Calculated properties

DFT (r2SCAN) gives KPbNbTcO6 (P4/nmm, tetragonal) a volume of 12.7 Å^3/atom.

HSE06+D3 gives Hg4S3 (C2) a volume of 23.6 Å^3/atom.

DFT (r2SCAN) predicts that SrNiF4 (Cmc21) has an E_form of -3.24 eV per atom.

r2SCAN+rVV10 predicts that ZnAl2Te4 (zinc aluminum telluride) (P2_1/m, monoclinic) has an E_form of -0.51 eV per atom.

DFT (r2SCAN) predicts that Ta3Ni2SiB (Fd-3m, cubic) (nonmagnetic calculation) has a mass density of 12.55 g cm⁻³, a cohesive energy (E_coh) of 6.83 eV per atom and a D(EF) of 0.506 per eV per atom.

DFT (r2SCAN) predicts that CdSeO3 (cadmium selenite) (R3c, rhombohedral) has a magnetic moment per atom of 0.00 μB/atom.

r2SCAN+rVV10 gives Cd3AsAt3 (P3m1, trigonal) a mass density of 6.86 g cm⁻³, an energy relative to competing phases of 34 meV atom⁻¹ and a D(EF) of 0.03 per eV per atom.

DFT (PBE) predicts that Nb3IrB3 (C2/m, monoclinic) has a volume of 11.9 Å^3/atom.

r2SCAN+rVV10 gives MnNi3N (Pmmm) a mass density of 7.83 g cm⁻³, an energy relative to competing phases of 190 meV atom⁻¹, a cohesive energy (E_coh) of 4.67 eV per atom and a D(EF) of 0.35 per eV per atom.

DFT (r2SCAN) gives CaTiVO5 (Pmn2_1, orthorhombic) a highest magnetic moment on any atom of 0.68 Bohr magnetons, a saturation magnetisation μ_0M_s of 0.00 T and a FM stabilisation energy against the most favourable competing order of -15 meV per magnetic atom.

DFT (r2SCAN) gives scheelite lutetium orthovanadate a mass density of 7.09 g cm⁻³, an energy relative to competing phases of 21 meV atom⁻¹ and a cohesive energy (E_coh) of 6.62 eV per atom. Experimentally, LuVO4 (zircon-type, I41/amd) has a density of 6.266 g/cm³ (single crystal, 296 K, X-ray density, single-crystal X-ray diffraction).

G0W0 from r2SCAN predicts that LuOCl (lutetium oxychloride) (P-3m1, trigonal) has a smallest direct quasiparticle gap from G0W0 on top of r2SCAN of 7.19 eV and a r2SCAN-based G0W0 direct–fundamental gap difference of 0.18 eV.

r2SCAN+rVV10 gives K2PdBr5 (P4/mmm, tetragonal) a mass density of 3.71 g cm⁻³, an energy relative to competing phases of 25 meV atom⁻¹, a cohesive energy (E_coh) of 2.89 eV per atom and a D(EF) of 0.14 per eV per atom.

DFT (r2SCAN) gives ScZrSiP (Pmmn, orthorhombic) an E_form of -1.29 eV per atom.

DFT (r2SCAN) predicts that Bi3AsO6 (R-3m, rhombohedral) has a volume of 17.9 Å^3/atom.

r2SCAN+U predicts that LiMo2O4 (P4122) has a magnetic moment per atom of 0.00 μB/atom.